hexagonal ordered Ti0.5Zr0.5N (P-6m2, no. 187) | DFT-PBEsol | 300 K lattice-scattering resistivity in the basal plane 23.73 micro-ohm cm | e-ph resistivity at room temperature (I ∥ c) 9.406 micro-ohm cm | EPC constant λ 0.312 | electron mean free path at room temperature 9.979 nm
RbKBr2 (P4/mmm) | DFT-PBE | calculated band-gap energy 4.22 eV
Fe2Se3S (Pm) | DFT-PBEsol | volume 15.2 Å3/atom
rock-salt SrS (Fm-3m, no. 225), ε_[001] = +1%, uniaxial | PW91 (remark: doubtful) | conduction-band effective mass 0.41 m_e
zinc-blende GaAs, -3% (111) biaxial strain | GW (G0W0@PBE) | calculated band-gap energy 1.35 eV; vs experimental value: unstrained GaAs (F-43m): band gap = 1.42 eV (300 K, bulk)
tetragonal CaMgS2 (P4/mmm, no. 123) | DFT-PBEsol | conduction-band effective mass 0.33 m_e
cubic CsK2P (Fm-3m, no. 225) | PET-MAD-S 1.6+D3(BJ) (machine-learned potential) | min. optical phonon freq. at Γ (imag. as negative) 82.83 cm^-1
rock-salt MgS (Fm-3m), +2% biaxial strain in the (001) plane | MS2 | conduction-band effective mass 0.36 m_e